* InMe3 adsorbed on amorphous Al2O3 with 7.2 F per nm², 0.90 intact molecules per nm²: r²SCAN+rVV10 (remark: one small patch, and a learned potential made the glass; the surface is metastable, as it has a lower form; at best metastable, as a reacted form is lower in r2SCAN+rVV10; a bond of the surface opens) shortest bond from adsorbate In to surface F 2.22 Å, shortest bond from adsorbate C to surface Al 2.04 Å, largest change in In-C bond length on adsorption 0.347 Å, largest change in C-H bond length on adsorption 0.014 Å
* InMe3 adsorbed on fluorinated rutile SnO2(110), with 4.7 terminal F and 4.7 bridging F per nm², coverage 0.78 per nm², reacted: split into InC2H6 (on F) and CH3 (on F), 1 In-C bond opened: r²SCAN+rVV10 (remark: electrons probably enter the slab's conduction band, so it's sensitive to the cell and method) shortest bond from adsorbate In to surface F 2.20 Å, shortest bond from adsorbate C to surface F 1.45 Å